With r2SCAN+rVV10 with HSE06 band edges, we obtain for a film of rocksaline MgMoN2 (0001) on cubic BN (111)B a valence band step from BN to MgMoN2 of 1.63 eV and a conduction band step from BN to MgMoN2 of -2.88 eV.
Calculations on a film of tetragonal AgAlS2 (101) on cubic Ge (110) with r2SCAN+rVV10 with HSE06 band edges yield a valence band step from Ge to AgAlS2 of -1.62 eV and a conduction band step from Ge to AgAlS2 of 0.898 eV.
With r2SCAN+rVV10 with HSE06 band edges, we obtain for a film of cubic ScF3 (110) on cubic Si (110), coincidence cell 2 a valence band step from Si to ScF3 of -6.40 eV and a conduction band step from Si to ScF3 of 1.28 eV.
Calculations on P21/m Zn3Mo2O9(001) on I-42d CuInSe2(101) with r2SCAN+rVV10 with HSE06 band edges yield a valence band step from CuInSe2 to Zn3Mo2O9 of -2.09 eV and a conduction band step from CuInSe2 to Zn3Mo2O9 of 1.58 eV.
Calculations on a film of orthorhombic LaScO3 (100) on cubic Ge (110) with r2SCAN+rVV10 with HSE06 band edges yield a valence band step from Ge to LaScO3 of -3.93 eV and a conduction band step from Ge to LaScO3 of 1.24 eV.
With r2SCAN+rVV10 with HSE06 band edges, we obtain for a film of tetragonal AlGaAs2 (112) [zincblende (110)] on hexagonal ZnO (11-20) a valence band step from ZnO to AlGaAs2 of 1.91 eV and a conduction band step from ZnO to AlGaAs2 of 1.14 eV.
With r2SCAN+rVV10 with HSE06 band edges, we obtain for a film of cubic SrO (100) on ferroelectric orthorhombic HfO2 (100) a valence band step from HfO2 to SrO of 1.05 eV and a conduction band step from HfO2 to SrO of -0.212 eV.
Calculations on I23 Bi12SiO20(110) on R-3m B(11-20) with r2SCAN+rVV10 with HSE06 band edges yield a valence band step from B to Bi12SiO20 of -2.82 eV and a conduction band step from B to Bi12SiO20 of -1.50 eV.